Computed values

1. CuGeP2, (110) surface slab, film thickness ~8 Å, plane indexed on the ordered lattice, As replacing the outermost P atoms: DFT (LDA) work function Φ 5.02 eV
2. Zr3Se4Te2, substitutional S on the Te site in a sheet, doped with 16.7% sulfur: DFT-PBEsol work function Φ 5.17 eV
3. Zr2Sn in P4/nmm, (100) face, slab thickness = 10.2 Å: r²SCAN+rVV10 work function Φ 3.87 eV
4. LaRhGa in P4/nmm, (100) face, slab thickness = 6.4 Å: DFT (r2SCAN) work function Φ 3.06 eV
5. Ni2Cu4Al in R3m, (11-20) surface, 6.4 Å film: DFT-PBEsol work function Φ 4.54 eV
6. Pd3Ag2Sn in P2/m, (001) surface, 13.9 Å film: DFT (r2SCAN) work function Φ 4.62 eV
7. LaNiCuSi2 in P4/nmm, (100) face, slab thickness = 4.1 Å: DFT (r2SCAN) work function Φ 2.82 eV
8. Ag2Cu3 in P4/mmm, (110) face, slab thickness = 7.9 Å: DFT-PBEsol work function Φ 4.52 eV
9. La3Co2Ni4 in C2/m, (010) face, slab thickness = 7.9 Å: DFT-PBEsol work function Φ 3.41 eV
10. FeCoAl2, (110) surface slab, thickness ≈ 8 Å, Pt substituted for the outermost Co: DFT-PBEsol work function Φ 4.91 eV
11. Co4Cu in R-3m, (10-11) face, slab thickness = 6.4 Å: DFT-PBEsol work function Φ 4.57 eV
12. ScHCl in R-3m, sheet, 1 layer: DFT (LDA) work function Φ 4.11 eV
13. W2Ga2Al7 in C2/m, (010) face, slab thickness = 12.2 Å: hybrid DFT (HSE06) work function Φ 3.96 eV
14. Mg7In2Ga2 in C2/m, (100) face, slab thickness = 3.4 Å: hybrid DFT (HSE06) work function Φ 3.50 eV
15. RhAg2Zn5 in I4/mmm, (100) face, slab thickness = 3.9 Å: DFT-PBEsol work function Φ 4.12 eV
16. AuSn in Pnma, (100) face, slab thickness = 17.3 Å: DFT-PBEsol work function Φ 4.37 eV
17. FeGa2Al6 in P-62m, (10-10) face, slab thickness = 6.1 Å: WC work function Φ 4.36 eV
18. TaW2MoP4 in P-6m2, (11-20) surface, 4.8 Å film: DFT (r2SCAN) work function Φ 4.59 eV
19. Mg3Y2Co2 in Cmmm, (100) face, slab thickness = 9.3 Å: DFT (r2SCAN) work function Φ 3.32 eV
20. ZrNb2Mo in P4/mmm, (110) face, slab thickness = 4.6 Å: DFT (LDA) work function Φ 3.94 eV
21. B5PAs3Sb in R3m, (11-20) face, slab thickness = 5.1 Å: MS-PBEl work function Φ 5.36 eV
22. Cs2WBr6 in Fm-3m, (111) face, slab thickness = 12.2 Å: DFT-PBEsol work function Φ 4.04 eV
23. HfTi2Al2, (100) surface slab, film thickness ~7 Å, plane indexed on the ordered lattice, In replacing the outermost Al atoms: MS1 work function Φ 4.01 eV
24. Ag8Cu in P-1, (010) surface, 9.7 Å film: hybrid DFT (HSE06) work function Φ 4.10 eV
25. MoSi2, (101) film, about 12 Å thick: PBEsol+SOC work function Φ 5.04 eV
26. Ti2Pt, (100) surface slab, thickness ≈ 8 Å, Ag substituted for the outermost Pt: MS0 work function Φ 3.66 eV
27. FeCu2Al4 in R-3m, (0001) surface, 19.7 Å film: PBEsol+SOC work function Φ 4.33 eV
28. YGa3Al2 in P-3m1, (10-10) face, slab thickness = 7.8 Å: DFT (r2SCAN) work function Φ 4.36 eV
29. CrGe, (10-10) surface slab, thickness ≈ 12 Å, Pb substituted for the outermost Ge: BEEF-vdW (remark: doubtful) work function Φ 4.29 eV
30. ZrNbAlC in P-6m2, (11-20) face, slab thickness = 6.3 Å: r²SCAN+rVV10 work function Φ 3.19 eV
31. SrRuRhSi2 in I-4m2, (100) face, slab thickness = 4.2 Å: DFT (r2SCAN) work function Φ 3.77 eV
32. CuFeSb in P4/nmm, (100) face, slab thickness = 9.6 Å: r²SCAN+rVV10 work function Φ 4.51 eV